First-principles data

an interstitial O2 molecule in amorphous InGaZnO4 of low density (4.75 g/cm³), at a site beside a void where it rests at charge 0 as a triplet O2 molecule, with O bonded to no metal, and O bonded to no metal, Fermi level at the conduction band minimum, against O2 gas by DFT-r2SCAN (remark: a learned potential made the glass; not checked against measurements, and a related check on crystals missed; without dispersion; one site in one model) -> charged-state formation energy (q = 0) -0.16 eV
amorphous indium-zinc oxide (1:3 In:Zn), O atom (bonded to 4 Zn; 3.77 Å from the defect) at interstitial H (charge -1; as a hydroxyl; nearest metals Zn at 2.2 Å, In at 2.4 Å, Zn at 2.5 Å, In at 2.6 Å and Zn at 2.6 Å) by DFT-r2SCAN (remark: such values missed their lab check; a learned potential made the glass; it may ionize in a larger cell; metals trap two of the electrons, and in HSE06 such forms are almost never as stable as charge +1; includes a lasting rearrangement of the glass) -> NQCC C_Q for ¹⁷O 3.00 MHz, electric field gradient asymmetry parameter 0.72
F-decorated O vacancy near the interface of amorphous SiO$_{2}$ on amorphous InGaZnO$_{4}$, a-InGaZnO$_{4}$ side of interface 1, d = 2.2 Å by DFT-HSE06 (remark: one site in one model; a lower structure may be missing; not checked against measurements) -> binding energy E$_{b}$ referenced to an isolated F atom, positive for a bound state, for the Fermi level at the valence band maximum of amorphous InGaZnO$_{4}$ 2.78 eV, E$_{b}$(F) at E$_{F}$ = midgap of a-InGaZnO$_{4}$ (vs. free F atom, E$_{b}$ > 0 means bound) 4.09 eV
Si–Si bond-breaking reaction of NH$_{4}$⁺/F⁻ with Si(SiH$_{3}$)F$_{2}$-SiH$_{3}$, a cluster model for silicon, in water, associative reaction path, 1 M etchant as a preformed complex, 3 added explicit waters by ωB97M-V/SMD//B3LYP-D4 (remark: this method missed its lab check; no saddle was found, so a constrained structure stands in for it) -> ΔG‡(TS1) vs. separated reactants (Si–F formation, 25 °C) 24.8 kJ mol⁻¹
gaseous SeH⁺, triplet, cation of: selenium monohydride by r2SCAN-D4//ωB97X-D3(BJ) (remark: the singlet is spin-contaminated, so the true gap is probably about twice this) -> relative electronic energy of the singlet (triplet = 0) 0.41 eV
the reaction Ti(CH3CH(CH3)O)* → Ti* + CH3CH(CH3)O* on N/Ti-terminated TiN(100) by RPBE//rev-vdW-DF2 (remark: this method puts whole depositions too far uphill) -> surface reaction energy ΔE, each adsorbate in its own cell 1.15 eV
the reaction Rh(cod)(Cp)* → Rh(cod)* + (Cp)* on Rh(211), cod: 1,5-cyclooctadiene by harmonic transition-state theory on r2SCAN+rVV10//rev-vdW-DF2 (remark: the same calculation in rev-vdW-DF2 missed its lab check on barriers; the slab's lower magnetic state isn't used) -> 200 °C forward rate constant, log10(k/s⁻¹) 10.2, 300 °C forward rate constant, log10(k/s⁻¹) 10.7, 400 °C forward rate constant, log10(k/s⁻¹) 11.1, log10 of the reverse rate constant in s⁻¹ at 300 °C, per site at unit coverages -4.2, common logarithm of the reaction probability per molecule striking the surface from the gas at 300 °C 0.0
α-cristobalite SiO$_{2}$(101) surface with a single-silanol density of 4.9 nm⁻², reaction O-SiH(NMe2)2* → O-SiH2(NMe2)* + MeN=CH2 (β-hydride elimination; following O-H* + SiH(NMe2)3 → O-SiH(NMe2)2* + HNMe2; the grafted Si is bonded to one O of the surface), 1.63 nm² supercell by RPBE//r2SCAN+rVV10 (remark: not checked against measurements) -> ΔE$_{rxn}$ (separated products) 1.46 eV, reaction energy including product desorption, at the best site found 1.26 eV, reaction energy to the adsorbed products, before desorption 1.27 eV, desorption energy of the gaseous product 0.19 eV
the intermediate in the aqueous cleavage of the Ga-As bond of GaCl2(H2O)-AsH2 (a cluster model of GaAs) by acid hydrolysis with H3O⁺, 3 further explicit waters, etchant at 1 mol/L, hydrolysis; at this point: with the bond whole and no new group other than water on the metal by ωB97M-V/SMD//B3LYP-D4 -> WBI of the Ga–As bond to the leaving group 0.75, IAO charge on the central Ga atom 0.88 e, partial charge on the leaving arsenic from intrinsic atomic orbital analysis 0.44 e
Y$_{3}$Pd$_{4}$ (space group R$\bar{3}$), r²SCAN geometry by LAK -> resistivity–mean free path product for transport along a, constant-λ approximation 26.7 ×10⁻¹⁶ Ω m², product of bulk resistivity and electron mean free path for current along c, with constant mean free path 24.5 ×10⁻¹⁶ Ω m², resistivity scaling figure of merit ρλ (constant-λ approximation, from orientation-averaged σ) 25.9 ×10⁻¹⁶ Ω m²
Si(100)-(2×1) with the dangling bond of each dimer atom saturated by H, band of the antisymmetric C-H stretch of CH3 bonded to Si (6 modes per cell) at the reacting site after the step Si-H* + SiMe3(NMe2) → Si-SiMe3* + HNMe2, 1.2 nm² surface cell by DFT-PBEsol (remark: not checked against measurements; the product may have lower forms) -> out-of-plane IR intensity per cell 8.8 km/mol
gas-phase reaction Y(iPr-amd)3 + H2O → Y(OH)(iPr-amd)2 + HiPr-amd, iPr-amd: N,N'-diisopropylacetamidinato by PBE0-D3(BJ) (remark: not checked against measurements; the saddle lies below the separated products; the reactants first form a complex; the barrier from the reactants' complex may be much higher) -> enthalpy of activation, ΔH‡, at T = 298 K for a single step, with separated reactants as the zero of enthalpy -50.3 kJ mol⁻¹, entropy of the transition state relative to the separated reactants at 298 K and 1 bar, single step -172 J/(mol K)
antipolar o-Hf$_{0.5}$Zr$_{0.5}$O$_{2}$ (Pbca) containing 12.5% Al and 6.25% Ti on a cation basis plus compensating V_O on 3.12% of the O sublattice, zero external stress, random alloy modelled by one Hf$_{13}$Zr$_{13}$Al$_{4}$Ti$_{2}$O$_{62}$ SQS by DFT-r2SCAN (remark: not checked against measurements) -> calculated VBM–CBM gap (counting any defect levels) 3.23 eV
O atom loss from gaseous MoOCl$_{4}$ to form MoCl$_{4}$ by ωB97M-V//ωB97X-D3(BJ) (remark: not checked against measurements; unsure, as CCSD(T) disagrees) -> ΔE$_{diss}$(0 K) 4.34 eV
anatase polymorph of TiO$_{2}$ with 1 Ga and 1 Ta incorporated substitutionally at Ti sites for every 8 formula units, lowest-energy arrangement identified, zero stress, space group P$\bar{4}$2m by r2SCAN+rVV10 (remark: not checked against measurements) -> calculated VBM–CBM gap 2.62 eV
CsCl-type RuAl(110) / 4 atomic planes of bcc W(110) / CsCl-type RuAl(110) junction, bottom layer first, 2, 4 and 2 surface cells matched in that order, strain at most 3.9%, close-packed rows parallel by LAK + Landauer transport (remark: the same calculation in r2SCAN missed its lab check on sharp joins of pure metals; an idealized interface) -> resistance-area product 7.18 fΩ m², average reflection probability R 90.4 %, area-normalized Landauer conductance 0.1259 ×10¹⁵ S/m²